1. the reaction CO* → C* + O* on W(110): rev-vdW-DF2 dTS(C-O), breaking bond 1.88 Å, ν_imag of the transition state (magnitude, slab frozen) 475 cm^-1, net Bader charge of the adsorbate at the transition state -1.74 e, ZPE difference between transition state and initial state -0.05 eV
2. a-Si4O5N2, one CO molecule, bottleneck of a single cell, ring of 6 Si + 3 N + 3 O, center 2.05 Å from nearest unperturbed host atom, min. contact O–O 2.47 Å: r2SCAN on r2SCAN+rVV10 geometries (remark: not checked against measurements; a learned potential made the glass; for the intact gas, which may also react with the glass) permeation energy barrier ΔE_perm (top of the easiest pathway through the glass, with the free gas as zero) 1.55 eV, diffusion activation energy ED (maximum along the most favourable pathway through the glass, measured from the most stable site) 1.62 eV
3. initially bare bixbyite Y2O3(111), after adsorbing 0.5 HF per nm², reaction HF(g) → HF(surface, split or whole), 1.94 nm² cell: r2SCAN+rVV10 (remark: not checked against measurements) mean energy change of the reaction on going from zero to this coverage -3.07 eV
4. gaseous TiI4, name: titanium tetraiodide: ωB97M-V without VV10//ωB97X-D3(BJ) (remark: not checked against measurements) mean static electronic polarisability 27.1 Å^3
5. La,Ce-codoped polar orthorhombic (Pca2_1) HfO2 with La on 6.25% and Ce on 3.12% of the cation sites and compensating vacancies on 1.56% of the O sites, cell and ions relaxed to zero stress, single Hf29La2CeO63 SQS cell: r2SCAN+rVV10 volume/cation 34.04 Å^3, mean displacement of the anions along the polar axis from the cubic fluorite positions 0.265 Å
6. gas-phase reaction YCl3(NCMe) → YCl3 + MeCN, NCMe: acetonitrile: a collision-limit estimate on ωB97M-V//PBE0-D3(BJ) (remark: not checked against measurements) log10 of an upper bound on the high-pressure rate constant in s⁻¹ at 200 °C 2.4, log10 of an upper bound on the high-pressure rate constant in s⁻¹ at 300 °C 4.9, log10 of an upper bound on the high-pressure rate constant in s⁻¹ at 400 °C 6.6
7. metathesis reaction GeH4 + SiH2Cl2 → GeH3Cl + SiH3Cl in the gas phase: CCSD(T)//ωB97X-D3(BJ) (remark: not checked against measurements) 298 K reaction enthalpy 29.3 kJ/mol
8. pristine surface of amorphous Al2O3, surface Al atom (bonded to 4 O, and to Cl of the adsorbate; 1.0 Å below the adsorbate-free surface's top heavy atom) beside reacted AlMe2Cl (split into C2H6Al (on Al and O) and Cl (on Al)), 0.90 nm⁻² coverage: HSE06 ΔSCF on r2SCAN+rVV10 geometries (remark: its lab check passed, but had no case like this; one small patch, and a learned potential made the glass; other products may be lower) Al 2p3/2 BE shift from the substrate signal 0.38 eV
9. the gas-phase reaction MoCp(CO)2(NO) → MoCp(CO)2 + NO: a collision-limit estimate on CCSD(T)//PBE0-D3(BJ) with Lindemann falloff (remark: not checked against measurements; a ground state's spin is unsure) log10 of an upper bound on the rate constant in s⁻¹ at 300 °C, in 100 Pa of N2 -12.9
10. HBr adsorbed on Si(111), with one CH3 on each top Si atom, coverage 0.87 per nm², intact: rev-vdW-DF2//r2SCAN+rVV10 (remark: not checked against measurements) adsorption energy, negative when adsorption is favourable -0.13 eV
11. gaseous StBu⁺, singlet, rearranged, cation of: tert-butanethiyl radical: ωB97X-D3(BJ) shortest C–H distance 1.098 Å, shortest C-C distance 1.486 Å, shortest C–S distance 1.640 Å
12. RuCp2 adsorbed on α-quartz SiO2(0001) with 9.7 geminal silanols per nm², molecular adsorption, coverage 0.70 nm⁻²: RPA+rSE@PBEsol//r2SCAN+rVV10 (remark: not checked against measurements) adsorption energy, negative when adsorption is favourable -0.51 eV